When CsKPb₂I₆ in P4/mmm, #123 is calculated with MACE-MPA-0 (machine-learned potential), the lowest optical phonon at the zone centre (negative if imaginary) is -43.58 cm⁻¹.
We ran PBE on MoCuCo₂ in P4/mmm, #123 and found that its lowest optical phonon at the zone centre (negative if imaginary) is 156.6 cm⁻¹.
When Li₂Ni₃Ga in R3̄m, #166 is calculated with PET-OMat-S (machine-learned potential), the lowest optical phonon at the zone centre (negative if imaginary) is 93.81 cm⁻¹.
We ran PBEsol on Mg₂CdZnO₄ in Pm, #6 and found that its lowest optical phonon at the zone centre (negative if imaginary) is 75.08 cm⁻¹.
When Sn3PtS8 in R-3m (-0.8% biaxial strain in the (0001) plane) is calculated with PBEsol, the lowest optical phonon at the zone centre (negative if imaginary) is 66.08 cm⁻¹.
We ran PBE+D3(BJ) on Pd₃P₂S₈ in P3̄m1, #164 (-1.5% uniaxial strain along [1-100]) and found that its lowest optical phonon at the zone centre (negative if imaginary) is 78.14 cm⁻¹, its mean electronic relative permittivity is 7.299 and its long-wavelength refractive index (mean over directions) is 2.702.
When MoOS in F-43m is calculated with PET-OMat-S (machine-learned potential), the lowest optical phonon at the zone centre (negative if imaginary) is 305.7 cm⁻¹.
We ran PBEsol on TlNa2 in P6/mmm and found that its lowest optical phonon at the zone centre (negative if imaginary) is -37.53 cm⁻¹.
When GeHfO₃ in Amm2, #38 is calculated with PBE, the lowest optical phonon at the zone centre (negative if imaginary) is -215.0 cm⁻¹.
When LiAgO in F4̄3m, #216 is calculated with MACE-MPA-0 (machine-learned potential), the lowest optical phonon at the zone centre (negative if imaginary) is 95.62 cm⁻¹.
When K3ErI6 in Fm-3m is calculated with PET-OMat-S (machine-learned potential), the lowest optical phonon at the zone centre (negative if imaginary) is -48.71 cm⁻¹.
When a free-standing 2D crystal of BiSbSeTe₂ is calculated with PBE, the lowest optical phonon at the zone centre (negative if imaginary) is 38.08 cm⁻¹.
When α-Ga (-0.5% biaxial strain in the (100) plane) is calculated with PBEsol (remark: doubtful: the k-mesh, or the interpolation on it, may be too coarse), the lowest optical phonon at the zone centre (negative if imaginary) is 65.65 cm⁻¹.
We ran revPBE on MgCoTe₂ in P4̄m2, #115 (remark: not the ground state; doubtful) and found that its lowest optical phonon at the zone centre (negative if imaginary) is 65.98 cm⁻¹.
When Pt4GeSn in P-6m2 is calculated with PET-MAD-S 1.6 (machine-learned potential), the lowest optical phonon at the zone centre (negative if imaginary) is -57.80 cm⁻¹.
We ran PBEsol on CaC2-type LuC₂ and found that its lowest optical phonon at the zone centre (negative if imaginary) is 332.6 cm⁻¹.
We ran PBEsol on Zr2CP in P4/mmm and found that its lowest optical phonon at the zone centre (negative if imaginary) is 123.0 cm⁻¹.
When alpha-LiAlO₂ (+0.8% uniaxial strain along [1-100]) is calculated with vdW-DF-C09, the lowest optical phonon at the zone centre (negative if imaginary) is 262.2 cm⁻¹.
We ran r2SCAN on matlockite-type YOCl (+3.38% shear strain between [001] and [100]) and found that its lowest optical phonon at the zone centre (negative if imaginary) is 97.71 cm⁻¹, its mean electronic relative permittivity is 3.978 and its long-wavelength refractive index (mean over directions) is 1.994.
When RbAgI₂ in P3̄m1, #164 (at 2 GPa) is calculated with PET-MAD-S 1.6 (machine-learned potential), the lowest optical phonon at the zone centre (negative if imaginary) is 62.36 cm⁻¹.
When Pt₅Co₄Pd in P4/m, #83 is calculated with EAM (force field), the lowest optical phonon at the zone centre (negative if imaginary) is 23.21 cm⁻¹.
When YGa₃N₄ in Cmmm, #65 (on the lattice of YSc3N4) is calculated with MACE-MPA-0 (machine-learned potential), the lowest optical phonon at the zone centre (negative if imaginary) is -214.2 cm⁻¹.
When NaZnAs in P4/nmm, #129 (+2.25% biaxial strain in the (001) plane) is calculated with PBEsol, the lowest optical phonon at the zone centre (negative if imaginary) is 39.06 cm⁻¹.
We ran PW91 on YSn₃ in Fm3̄m, #225 and found that its lowest optical phonon at the zone centre (negative if imaginary) is 70.59 cm⁻¹.
When W₂MoSi₆ in C2/m, #12 (-0.5% biaxial strain in the (010) plane) is calculated with r2SCAN, the lowest optical phonon at the zone centre (negative if imaginary) is 133.0 cm⁻¹.
We ran PBE on InGaN2 in P3m1 (-1% biaxial strain in the (0001) plane) and found that its lowest optical phonon at the zone centre (negative if imaginary) is 102.9 cm⁻¹.
When BaSrMg₄Sb₄ in P3̄m1, #164 is calculated with PBE, the lowest optical phonon at the zone centre (negative if imaginary) is 42.35 cm⁻¹.
We ran LDA on Na₂Cd₃Te₄ in P4̄3m, #215 (on the lattice of Na2Mg3Te4) and found that its lowest optical phonon at the zone centre (negative if imaginary) is 38.44 cm⁻¹.
When IrSbTe in Pca2₁, #29 is calculated with PET-OMat-S+D3(BJ) (machine-learned potential), the lowest optical phonon at the zone centre (negative if imaginary) is 91.20 cm⁻¹.
We ran EAM (force field) on Fe₈CuNi₃ in P3̄m1, #164 and found that its lowest optical phonon at the zone centre (negative if imaginary) is 26.81 cm⁻¹.
When Cd7S6Se in R3m is calculated with Stillinger-Weber (force field), the lowest optical phonon at the zone centre (negative if imaginary) is 37.14 cm⁻¹.
When ZnPb3O4 in P4mm (+1% uniaxial strain along [100]) is calculated with PBE+D3(BJ), the lowest optical phonon at the zone centre (negative if imaginary) is 28.38 cm⁻¹, the mean electronic relative permittivity is 6.340 and the long-wavelength refractive index (mean over directions) is 2.518.